Calculated properties

r2SCAN+rVV10 with HSE06 band edges gives a F_{S} center in ordered CdTe0.2S0.8 [I-4m2, no. 119] (4f site at (0, 0.5, 0.05)) (remark: further charges may be stable) an ε(+/-) − Ev of 1.32 eV and an Ec − ε(+/-) of 0.06 eV.